Calculations on tetragonal Ta2Ag9Ni (space group I4/mmm) (I4/mmm order with 56% unlike pairs) with PBEsol+DMFT yield a maximum dynamically screened moment of a d shell in the paramagnetic state of 0.401 μ_B, a largest equal-time local magnetic moment of any d shell of 0.991 μ_B and a quasiparticle mass enhancement 1/Z of 1.329.
With PBEsol+DMFT, we obtain for monoclinic NiFe2Se4 (space group C2/m) (-1.5% biaxial strain in the (001) plane) a maximum dynamically screened moment of a d shell in the paramagnetic state of 1.809 μ_B, a largest equal-time local magnetic moment of any d shell of 2.396 μ_B and a quasiparticle mass enhancement 1/Z of 3.299.
Calculations on cubic MnPd2Sn (space group Fm-3m) with PBEsol+DMFT yield a maximum dynamically screened moment of a d shell in the paramagnetic state of 3.899 μ_B and a largest equal-time local magnetic moment of any d shell of 3.985 μ_B.
Calculations on orthorhombic MoRu4Co3 (space group Cmm2) (at 1.5 GPa) with PBEsol+DMFT yield a maximum dynamically screened moment of a d shell in the paramagnetic state of 0.342 μ_B, a largest equal-time local magnetic moment of any d shell of 1.770 μ_B and a quasiparticle mass enhancement 1/Z of 1.422.
Calculations on tetragonal FeCo3Ni3 (space group I4mm) with PBEsol+DMFT yield a maximum dynamically screened moment of a d shell in the paramagnetic state of 1.859 μ_B and a largest equal-time local magnetic moment of any d shell of 2.421 μ_B.
Calculations on FeSi5 (space group I4/mcm) (-3% biaxial strain in the (001) plane) with PBEsol+DMFT yield a maximum dynamically screened moment of a d shell in the paramagnetic state of 0.116 μ_B, a largest equal-time local magnetic moment of any d shell of 1.582 μ_B and a quasiparticle mass enhancement 1/Z of 1.089.
Calculations on cubic Mn3Se4 (space group Fd-3m) with PBEsol+DMFT yield a maximum dynamically screened moment of a d shell in the paramagnetic state of 4.257 μ_B and a largest equal-time local magnetic moment of any d shell of 4.331 μ_B.
With PBEsol+DMFT, we obtain for monoclinic VSSe (space group Cm) a maximum dynamically screened moment of a d shell in the paramagnetic state of 0.511 μ_B, a largest equal-time local magnetic moment of any d shell of 1.838 μ_B and a quasiparticle mass enhancement 1/Z of 1.508.
With PBEsol+DMFT, we obtain for Ti4Nb4W4CoCu3 (space group P-43m) a maximum dynamically screened moment of a d shell in the paramagnetic state of 0.642 μ_B, a largest equal-time local magnetic moment of any d shell of 1.744 μ_B and a quasiparticle mass enhancement 1/Z of 1.231.
With PBEsol+DMFT, we obtain for monoclinic copper germanate (CuGeO3) (space group P21/c) (-1.5% biaxial strain in the (001) plane) a maximum dynamically screened moment of a d shell in the paramagnetic state of 0.878 μ_B and a largest equal-time local magnetic moment of any d shell of 0.952 μ_B.
With PBEsol+DMFT, we obtain for tetragonal TaNbPd (space group P4/nmm) a maximum dynamically screened moment of a d shell in the paramagnetic state of 0.126 μ_B, a largest equal-time local magnetic moment of any d shell of 1.727 μ_B and a quasiparticle mass enhancement 1/Z of 1.049.
With PBEsol+DMFT, we obtain for tetragonal PtMn (space group P4/mmm) (+1.5% uniaxial strain along [100]) a maximum dynamically screened moment of a d shell in the paramagnetic state of 3.792 μ_B and a largest equal-time local magnetic moment of any d shell of 3.918 μ_B.